Calculated properties

Crystal & Case & Functional & Remark & ¹⁷O NMR quadrupolar coupling parameter C_Q [MHz] \\
\hline
glassy InGaZnO4 & O atom (bonded to 2 In, 1 Ga and 1 Zn; 3.19 Å from the defect) at an O vacancy (charge 0; the missing O was bonded to 1 In and 3 Ga; nearest metals Ga at 1.8 Å, Ga at 2.3 Å, Ga at 2.3 Å, In at 2.4 Å and Ga at 3.6 Å) & LAK on r2SCAN geometries & such values missed their lab check; a learned potential made the glass; it may ionize in a larger cell & 2.65 \\